Simulation summary

When CO adsorbed on CO-covered Mo(110) (initial coverage 12.5 per nm²) (slab area 1.12 × 10⁻¹⁴ cm² per cell) is calculated with rev-vdW-DF2, the d$_{min}$(C–Mo), adsorbate C to surface Mo is 2.03 angstrom and the d_C–O of the adsorbed species is 1.17 angstrom. When the CCHCHCHCC adsorbate on the mixed molybdenum/nitrogen termination of beta-Mo$_2$N(001) is calculated with rev-vdW-DF2, the d$_{min}$(C–Mo), adsorbate C to surface Mo is 2.12 angstrom, the longest intra-adsorbate C-C bond length is 1.44 angstrom and the d$_{max}$(C-H) within the adsorbate is 1.10 angstrom.